First-principles data

Zr$_3$TaTe$_8$ in R$\bar{3}$m, #166 by MS-PBEl => mean density of states in a window of roughly ±0.4 eV centred on E$_F$ 0.408 states/eV per atom